* perovskite CaTiO3 with 1 Sr for Ca and 1 Zr for Ti in 8 formula units, one quasi-random cell, stress-free, space group P1, pseudocubic axes a ≤ b ≤ c: LDA (remark: not checked against measurements; the perovskite cell's tilts and polarity may come from its cation order) mean bridging-anion bond angle between neighbouring octahedra 153.2 degrees, maximum angular distortion of the unit cell from 90° 1.1 degrees